Computed values

1. amorphous Ge36Se36Te28: r²SCAN+rVV10 (remark: a learned potential made the glass) high-frequency relative permittivity (ε∞) 10.7, εs 17.9
2. a-Zn0.6Sn0.23In0.17O1.32: r²SCAN+rVV10 (remark: a learned potential made the glass) high-frequency relative permittivity (ε∞) 4.37, εs 15.7
3. a-Ge0.13As0.47Se0.4: r²SCAN+rVV10 (remark: a learned potential made the glass) high-frequency relative permittivity (ε∞) 9.19, εs 13.5
4. amorphous silicon-nitrogen-hydrogen (30 at.% Si, 30 at.% N and 40 at.% H, 2.188 g/cc): r²SCAN+rVV10 (remark: a learned potential made the glass) high-frequency relative permittivity (ε∞) 3.62, εs 6.21
5. a-Ti0.38Zr0.34Ta0.28O2.14: r²SCAN+rVV10 (remark: a learned potential made the glass) high-frequency relative permittivity (ε∞) 4.82, εs 23.5
6. a-La0.61Nb0.39O1.89: r²SCAN+rVV10 (remark: a learned potential made the glass) high-frequency relative permittivity (ε∞) 4.34, εs 24.6
7. a-In2O3–Ga2O3–ZnO (31.2 mol% In2O3, 31.2 mol% Ga2O3, 37.5 mol% ZnO): r²SCAN+rVV10 (remark: a learned potential made the glass) high-frequency relative permittivity (ε∞) 4.09, εs 14.0
8. amorphous As39Ge18Te28Se15: r²SCAN+rVV10 (remark: a learned potential made the glass) high-frequency relative permittivity (ε∞) 12.9, εs 18.2
9. a-Ge0.73Ga0.18Ta0.09O1.955: r²SCAN+rVV10 (remark: a learned potential made the glass) high-frequency relative permittivity (ε∞) 2.88, εs 7.46
10. a-Zr0.94Hf0.06Ox: r²SCAN+rVV10 (remark: a learned potential made the glass) high-frequency relative permittivity (ε∞) 4.77, εs 24.3
11. amorphous Hf91La9 oxide: r²SCAN+rVV10 (remark: a learned potential made the glass) high-frequency relative permittivity (ε∞) 4.36, εs 21.0
12. a-Al0.61Mg0.17Ge0.14Si0.08O1.525: r²SCAN+rVV10 (remark: a learned potential made the glass) high-frequency relative permittivity (ε∞) 2.80, εs 8.25
13. a-B0.28C0.72 (2.901 g/cc): r²SCAN+rVV10 (remark: a learned potential made the glass) high-frequency relative permittivity (ε∞) 13.3, εs 18.3
14. a-SiAlOxNy (Si:Al = 69:31, O:N = 60:40): r²SCAN+rVV10 (remark: a learned potential made the glass) high-frequency relative permittivity (ε∞) 3.12, εs 7.14
15. a-Hf0.78Al0.22O1.89: r²SCAN+rVV10 (remark: a learned potential made the glass) high-frequency relative permittivity (ε∞) 4.14, εs 18.2
16. a-Nb0.47Bi0.24La0.15Zn0.14O1.9: r²SCAN+rVV10 (remark: a learned potential made the glass) high-frequency relative permittivity (ε∞) 4.74, εs 32.2
17. amorphous Sb48Te29Se23: r²SCAN+rVV10 (remark: a learned potential made the glass) high-frequency relative permittivity (ε∞) 17.6, εs 50.4
18. a-SiBAlOxNy (Si:B:Al = 62:31:7, O:N = 38:62): r²SCAN+rVV10 (remark: a learned potential made the glass) high-frequency relative permittivity (ε∞) 3.20, εs 6.21
19. a-Sn0.65Ga0.29In0.06O1.82: r²SCAN+rVV10 (remark: a learned potential made the glass) high-frequency relative permittivity (ε∞) 4.21, εs 14.8
20. a-Si0.5B0.22Zn0.18Al0.1O1.66: r²SCAN+rVV10 (remark: a learned potential made the glass; the cells have voids) high-frequency relative permittivity (ε∞) 2.37, εs 5.26
21. amorphous As30Se70: r²SCAN+rVV10 (remark: a learned potential made the glass) high-frequency relative permittivity (ε∞) 8.08, εs 11.3
22. a-Si0.79Al0.11B0.1O1.895: r²SCAN+rVV10 (remark: a learned potential made the glass; the cells have voids) high-frequency relative permittivity (ε∞) 2.20, εs 4.09
23. a-Ta0.58Si0.25Hf0.17O2.29: r²SCAN+rVV10 (remark: a learned potential made the glass) high-frequency relative permittivity (ε∞) 3.50, εs 12.9
24. a-B0.44Si0.34Na0.22O1.45: r²SCAN+rVV10 (remark: a learned potential made the glass) high-frequency relative permittivity (ε∞) 2.12, εs 4.80